Calculated properties

In0.3125Al0.5625Ga0.125Sb/In0.4375Al0.5625As0.25Sb0.75 heterojunction, (001) orientation, at the in-plane lattice constant of Al0.8125Ga0.1875Sb | HSE06 + SOC | ΔEc (In0.4375Al0.5625As0.25Sb0.75 relative to In0.3125Al0.5625Ga0.125Sb) -0.273 eV | ΔEv (In0.3125Al0.5625Ga0.125Sb relative to In0.4375Al0.5625As0.25Sb0.75) 0.153 eV | calculated Eg(In0.3125Al0.5625Ga0.125Sb) 1.186 eV | calculated Eg(In0.4375Al0.5625As0.25Sb0.75) 1.066 eV
AgNbO3/KNbO3 on SrTiO3(001) | a dielectric-dependent hybrid + SOC (remark: this method failed a lab check: barrier for electrons) | ΔEc (KNbO3 relative to AgNbO3) -0.090 eV
MgS/Hg0.25Zn0.4375Cd0.3125S heterojunction, (001) orientation, at the in-plane lattice constant of MgS | HSE06 + SOC | ΔEc (Hg0.25Zn0.4375Cd0.3125S relative to MgS) -1.454 eV | ΔEv (MgS relative to Hg0.25Zn0.4375Cd0.3125S) -1.119 eV | calculated Eg(MgS) 4.539 eV | calculated Eg(Hg0.25Zn0.4375Cd0.3125S) 1.967 eV
Si0.0625Ge0.9375/Si0.59375Ge0.40625 heterojunction, (001) orientation, at the in-plane lattice constant of Si0.125Ge0.875 | HSE06 + SOC | ΔEc (Si0.59375Ge0.40625 relative to Si0.0625Ge0.9375) -0.419 eV | ΔEv (Si0.0625Ge0.9375 relative to Si0.59375Ge0.40625) 0.332 eV | calculated Eg(Si0.0625Ge0.9375) 0.783 eV | calculated Eg(Si0.59375Ge0.40625) 0.695 eV
Zn0.1875Mg0.8125Se0.8125Te0.1875/In0.4375Al0.25Ga0.3125As0.25P0.125Sb0.625 on GaSb(110) | HSE06 + SOC (remark: this method failed a lab check: barrier for electrons) | ΔEc (In0.4375Al0.25Ga0.3125As0.25P0.125Sb0.625 relative to Zn0.1875Mg0.8125Se0.8125Te0.1875) -0.287 eV
CdS/AlAs0.25Sb0.75 heterojunction, (110) orientation, at the in-plane lattice constant of MgSe | HSE06 + SOC (remark: this method failed a lab check: barrier for electrons) | ΔEc (AlAs0.25Sb0.75 relative to CdS) 0.947 eV
β-Ga2O3/β-Al0.25Ga1.75O3 heterojunction, (001) orientation, at the in-plane lattice constant of β-Al0.25Ga1.75O3 | a dielectric-dependent hybrid + SOC | ΔEc (β-Al0.25Ga1.75O3 relative to β-Ga2O3) 0.181 eV | calculated Eg(β-Ga2O3) 5.102 eV | calculated Eg(β-Al0.25Ga1.75O3) 5.297 eV
AlSb/Al0.1875Ga0.8125Sb heterojunction, (001) orientation, at the in-plane lattice constant of GaSb | HSE06 + SOC | ΔEc (Al0.1875Ga0.8125Sb relative to AlSb) -0.292 eV | ΔEv (AlSb relative to Al0.1875Ga0.8125Sb) -0.364 eV | calculated Eg(AlSb) 1.456 eV | calculated Eg(Al0.1875Ga0.8125Sb) 0.800 eV
InAs0.4375P0.5625/In0.8125Al0.1875P on InP(110) | HSE06 + SOC | ΔEc (In0.8125Al0.1875P relative to InAs0.4375P0.5625) 0.332 eV | ΔEv (InAs0.4375P0.5625 relative to In0.8125Al0.1875P) 0.362 eV | calculated Eg(InAs0.4375P0.5625) 0.919 eV | calculated Eg(In0.8125Al0.1875P) 1.614 eV
In0.6875Ga0.3125As/In0.8125Ga0.1875As0.0625P0.9375 on InP(001) | HSE06 + SOC | ΔEc (In0.8125Ga0.1875As0.0625P0.9375 relative to In0.6875Ga0.3125As) 0.434 eV | ΔEv (In0.6875Ga0.3125As relative to In0.8125Ga0.1875As0.0625P0.9375) 0.406 eV | calculated Eg(In0.6875Ga0.3125As) 0.477 eV | calculated Eg(In0.8125Ga0.1875As0.0625P0.9375) 1.317 eV
GaSb/In0.0625Al0.9375As0.375Sb0.625 on InAs(001) | HSE06 + SOC | ΔEc (In0.0625Al0.9375As0.375Sb0.625 relative to GaSb) 0.214 eV | ΔEv (GaSb relative to In0.0625Al0.9375As0.375Sb0.625) 0.578 eV | calculated Eg(GaSb) 0.610 eV | calculated Eg(In0.0625Al0.9375As0.375Sb0.625) 1.402 eV
In0.8125Al0.1875P/In0.6875Ga0.3125P heterojunction, (001) orientation, at the in-plane lattice constant of InP | HSE06 + SOC | ΔEc (In0.6875Ga0.3125P relative to In0.8125Al0.1875P) -0.171 eV | ΔEv (In0.8125Al0.1875P relative to In0.6875Ga0.3125P) -0.175 eV | calculated Eg(In0.8125Al0.1875P) 1.676 eV | calculated Eg(In0.6875Ga0.3125P) 1.329 eV
ZnSe/Zn0.875Cd0.125S0.1875Se0.8125 on ZnSe(001) | HSE06 + SOC | ΔEc (Zn0.875Cd0.125S0.1875Se0.8125 relative to ZnSe) -0.125 eV | ΔEv (ZnSe relative to Zn0.875Cd0.125S0.1875Se0.8125) 0.067 eV | calculated Eg(ZnSe) 2.323 eV | calculated Eg(Zn0.875Cd0.125S0.1875Se0.8125) 2.265 eV
In0.5Al0.5As0.5Sb0.5/InAs on InAs(001) | HSE06 + SOC | ΔEc (InAs relative to In0.5Al0.5As0.5Sb0.5) -0.887 eV | ΔEv (In0.5Al0.5As0.5Sb0.5 relative to InAs) 0.145 eV | calculated Eg(In0.5Al0.5As0.5Sb0.5) 1.042 eV | calculated Eg(InAs) 0.300 eV
KTaO3/PbTi0.5Ge0.5O3 heterojunction, (001) orientation, at the in-plane lattice constant of PbTi0.5Ge0.5O3 | a dielectric-dependent hybrid + SOC (remark: this method failed a lab check: barrier for electrons) | ΔEc (PbTi0.5Ge0.5O3 relative to KTaO3) 0.640 eV
ZnSe0.25Te0.75/Cd0.25Mg0.75Se heterojunction, (110) orientation, at the in-plane lattice constant of InP | HSE06 + SOC | ΔEc (Cd0.25Mg0.75Se relative to ZnSe0.25Te0.75) -0.415 eV | ΔEv (ZnSe0.25Te0.75 relative to Cd0.25Mg0.75Se) 1.385 eV | calculated Eg(ZnSe0.25Te0.75) 1.892 eV | calculated Eg(Cd0.25Mg0.75Se) 2.863 eV
Ba0.5Pb0.5Ti0.75Ge0.25O3/AgSbO3 heterojunction, (001) orientation, at the in-plane lattice constant of AgSbO3 | a dielectric-dependent hybrid + SOC (remark: this method failed a lab check: barrier for electrons) | ΔEc (AgSbO3 relative to Ba0.5Pb0.5Ti0.75Ge0.25O3) -1.972 eV
Hg0.625Zn0.375Se0.125Te0.875/Hg0.625Cd0.375S0.375Te0.625 on Zn0.4375Cd0.5625Te(001) | HSE06 + SOC | ΔEc (Hg0.625Cd0.375S0.375Te0.625 relative to Hg0.625Zn0.375Se0.125Te0.875) -0.280 eV | ΔEv (Hg0.625Zn0.375Se0.125Te0.875 relative to Hg0.625Cd0.375S0.375Te0.625) 0.185 eV | calculated Eg(Hg0.625Zn0.375Se0.125Te0.875) 0.342 eV | calculated Eg(Hg0.625Cd0.375S0.375Te0.625) 0.246 eV
Al0.0625Ga0.9375Sb/In0.375Ga0.625P0.4375Sb0.5625 heterojunction, (001) orientation, at the in-plane lattice constant of InAs0.875Sb0.125 | HSE06 + SOC | ΔEc (In0.375Ga0.625P0.4375Sb0.5625 relative to Al0.0625Ga0.9375Sb) -0.296 eV | ΔEv (Al0.0625Ga0.9375Sb relative to In0.375Ga0.625P0.4375Sb0.5625) 0.199 eV | calculated Eg(Al0.0625Ga0.9375Sb) 0.580 eV | calculated Eg(In0.375Ga0.625P0.4375Sb0.5625) 0.483 eV
Al0.75Ga0.25As0.1875Sb0.8125/InAs heterojunction, (001) orientation, at the in-plane lattice constant of AlP0.125Sb0.875 | HSE06 + SOC | ΔEc (InAs relative to Al0.75Ga0.25As0.1875Sb0.8125) -1.301 eV | ΔEv (Al0.75Ga0.25As0.1875Sb0.8125 relative to InAs) 0.200 eV | calculated Eg(Al0.75Ga0.25As0.1875Sb0.8125) 1.405 eV | calculated Eg(InAs) 0.304 eV
CaZrO3/LaSc0.5Lu0.5O3 heterojunction, (001) orientation, at the in-plane lattice constant of CaZrO3 | a dielectric-dependent hybrid + SOC (remark: this method failed a lab check: barrier for electrons) | ΔEc (LaSc0.5Lu0.5O3 relative to CaZrO3) 1.102 eV
Ba0.5Sr0.5TiO3/BiAl0.75Y0.25O3 heterojunction, (001) orientation, at the in-plane lattice constant of KTaO3 | a dielectric-dependent hybrid + SOC (remark: this method failed a lab check: barrier for electrons) | ΔEc (BiAl0.75Y0.25O3 relative to Ba0.5Sr0.5TiO3) 0.640 eV
Si0.9375Sn0.0625/Si0.21875Ge0.6875Sn0.09375 on Si0.28125Ge0.71875(110) | HSE06 + SOC | ΔEc (Si0.21875Ge0.6875Sn0.09375 relative to Si0.9375Sn0.0625) 0.277 eV | ΔEv (Si0.9375Sn0.0625 relative to Si0.21875Ge0.6875Sn0.09375) -0.628 eV | calculated Eg(Si0.9375Sn0.0625) 0.904 eV | calculated Eg(Si0.21875Ge0.6875Sn0.09375) 0.552 eV
InP/Zn0.1875Cd0.8125Se on InP(110) | HSE06 + SOC (remark: this method failed a lab check: barrier for electrons) | ΔEc (Zn0.1875Cd0.8125Se relative to InP) -0.214 eV